Simulation summary

formula, symmetry, case, theory, remark, result
GaAl3AsSb3, P3m1, uniaxial strain ε = +1.2% along [0001], r2SCAN, -, "strain-induced change in total energy 1.445 meV/atom; uniaxial stress (+ tensile, − compressive) 1.385 GPa"
ZnTe, -, "[110], [001] shear strain component = +1.5%", PBEsol, -, strain-induced change in total energy 0.625 meV/atom; τ_shear 0.486 GPa
Ba2BeN2, I4/mmm, "+1.5% uniaxial deformation along [100], cell otherwise fixed", mBEEF, -, "strain-induced change in total energy 1.000 meV/atom; uniaxial stress (+ tensile, − compressive) 1.432 GPa"
full-Heusler Fe2GaV, -, "(001) biaxial strain, ε = -0.75%", PET-MAD-S 1.6 (machine-learned potential), -, strain-induced change in total energy 1.957 meV/atom; ⟨σ_∥⟩ (tension positive) -3.646 GPa
BeZn4Se3Te2, Imm2, -1% uniaxial strain along [010], PBEsol, -, "strain-induced change in total energy 0.598 meV/atom; uniaxial stress (+ tensile, − compressive) -0.824 GPa"
CdHg3STe3, Amm2, "(001) biaxial strain, ε = -0.8%", HISS, "doubtful: the k-mesh, or the interpolation on it, may be too coarse", strain-induced change in total energy 0.798 meV/atom; ⟨σ_∥⟩ (tension positive) -0.453 GPa
InSiTe3, P-31m, "(0001)-plane biaxial strain: +2.4%, cell clamped out of plane", rVV10, -, strain-induced change in total energy 10.17 meV/atom; ⟨σ_∥⟩ (tension positive) 2.001 GPa
Hf2SnS2Se4, P3m1, "+2% uniaxial deformation along [11-20], cell otherwise fixed", rVV10, -, "strain-induced change in total energy 3.445 meV/atom; uniaxial stress (+ tensile, − compressive) 2.145 GPa"
MgLaNi2P2, P-3m1, "(11-20)-plane biaxial strain: -1.5%, cell clamped out of plane", MACE-MPA-0 (machine-learned potential), -, strain-induced change in total energy 5.115 meV/atom; ⟨σ_∥⟩ (tension positive) -3.418 GPa
Cs2BaCaZnSe4, Cm, "(010)-plane biaxial strain: +3%, cell clamped out of plane", r2SCAN, -, strain-induced change in total energy 6.974 meV/atom; ⟨σ_∥⟩ (tension positive) 0.925 GPa
Li4HF3, Pm-3m, +0.75% shear strain between [110] and [001], r²SCAN+D4, -, strain-induced change in total energy 0.087 meV/atom; τ_shear 0.476 GPa
InGaAl4P2As4, Cm, "(100) biaxial strain, ε = +2%", GFN1-xTB (tight binding), -, strain-induced change in total energy 6.078 meV/atom; ⟨σ_∥⟩ (tension positive) 2.172 GPa